DFT results

Within r2SCAN, CuBC4N4 (copper(I) tetracyanoborate) in P-43m (uniaxial strain ∥ [001]: -1.5%) (remark: without LO-TO splitting) is found to have an ω_max(Γ) of 2315 cm⁻¹.
ordered Hf0.25Zr0.75Zn in Im-3m was studied in HSE06, where its N(E) within ~0.2 eV of E_F equals 0.202 states/eV per atom, its modulus of rigidity (Hill average) equals 56.00 GPa, its VRH Young's modulus equals 144.2 GPa, its Poisson's ratio (Voigt–Reuss–Hill average) equals 0.287, its longitudinal sound speed in the polycrystalline material equals 4.824 km s⁻¹ and its v_t (polycrystal) equals 2.635 km s⁻¹.
Within r2SCAN, PbSi6C7 in R3m (remark: without LO-TO splitting) is found to have an ω_max(Γ) of 957 cm⁻¹.
Within r2SCAN, GaB4As3Sb2 in R3m is found to have a mean atomic volume of 18.0 Å^3/atom.
CsK2Bi in Fm-3m was studied in PBEsol, where its mean atomic volume equals 41.2 Å^3/atom.
Within PBEsol, NiZnY2B2N2 in P-4m2 (remark: without LO-TO splitting) is found to have an ω_max(Γ) of 1095 cm⁻¹.
YCuGa5 intermetallic in P4/mmm was studied in r2SCAN+rVV10+SOC, where its formation energy equals -0.35 eV per atom.
Within r2SCAN+D3(BJ)-ATM, GaIn4P4As in I-4m2 (remark: without LO-TO splitting) is found to have an ω_max(Γ) of 345 cm⁻¹.
Within LDA, TiWS2Se2 in R3m (at the lattice parameters of WSnS2Se2) is found to have a N(E) within ~0.2 eV of E_F of 0.369 states/eV per atom.
Within LDA, the platinum telluride PtTe in R-3m (biaxially strained by +1.6% in the (0001) plane) is found to have a N(E) within ~0.2 eV of E_F of 0.480 states/eV per atom and an average v_F of 7.795 10⁵ m/s.
Within r2SCAN+D3(BJ)-ATM, Ba2YO3F in P4/nmm is found to have an electron effective mass m* of 0.69 mₑ.
Within r2SCAN+D3(BJ), ZrS3 (zirconium trisulfide) in P21/m is found to have a distance from zirconium to the closest atom in its first coordination shell of 2.605 Å and a distance from Zr to its farthest first-shell neighbor of 2.721 Å.
CsK3Cl4 in Cmmm was studied in PBEsol, where its one-third of the trace of the high-frequency dielectric tensor equals 2.426 and its orientationally averaged refractive index in the long-wavelength limit equals 1.558.
Within PET-OMat-S (machine-learned potential), ZnAg2SiTe4 in I-4 (at the lattice parameters of Ag2ZnTiTe4) is found to have a wavenumber of the lowest-lying optical phonon at the Brillouin zone centre (negative if imaginary) of 30.98 cm⁻¹.
ordered SnS0.4Se0.6 in I4/mmm was studied in PET-MAD-S 1.6 (machine-learned potential), where its mean atomic volume equals 26.4 Å^3/atom.
Within HSE06+D3(BJ), Bi4Se3STe2 in Pm is found to have a formation energy of -0.34 eV per atom.
Within r2SCANh, La2S2Te in P-3m1 is found to have a computed minimum direct band gap of 3.129 eV.
Within PBEsol+DMFT, Cu2Pd2Pt2FeCr in C222 (remark: not the ground state) is found to have a largest long-lived d-shell local moment in the paramagnetic state of 3.748 μ_B and a largest unscreened (instantaneous) d-shell local moment of 3.939 μ_B.
Within HSEsol+SOC, PtZn2In intermetallic in I-4m2 (at the lattice parameters of PtAu2In) is found to have a N(E) within ~0.2 eV of E_F of 0.176 states/eV per atom and an average v_F of 12.01 10⁵ m/s.
the indium gallium bismuth sulfide InGaBi2S2 in Cm was studied in HSE06+D3(BJ), where its formation energy equals -0.44 eV per atom.
ordered In0.2Al0.8P in R3m was studied in r2SCAN, where its formation energy equals -0.65 eV per atom.
Sc3AuGa2 intermetallic in P4/mmm was studied in PBEsol, where its mean atomic volume equals 18.5 Å^3/atom.
ZrGe (zirconium monogermanide) in Fm-3m was studied in r2SCAN, where its N(E) within ~0.2 eV of E_F equals 0.220 states/eV per atom, its average v_F equals 5.062 10⁵ m/s, its orientationally averaged unscreened plasma frequency equals 2.669 eV and its directionally averaged resistivity–mean free path product equals 38.27 10⁻¹⁶ Ω m².
zinc-blende indium(III) nitride (uniaxially strained by +2% along [110], zero transverse strain) was studied in WC, where its strain energy equals 4.017 meV per atom and its uniaxial stress σ (positive in tension) equals 3.977 GPa.